Simulation summary

| Compound | Symmetry | System | Functional | Result |
|---|---|---|---|---|
| Y3NbO7 | Cmcm, #63 | - | SevenNet-0+D3(BJ) (machine-learned potential) | bulk modulus 140 GPa |
| BaSrBi5Sb | P4/mmm, #123 | - | GGA-PBEsol | energy of formation -0.5 eV/atom |
| InAlSbBi | R3m | (11-20) surface, 4.6 Å film | GGA-PBE | surface energy 0.3 J/m2 |
| Co2Cu2Al | I4/mmm | (001) surface, 14.6 Å film | EAM (force field) | surface energy 1.6 J/m2 |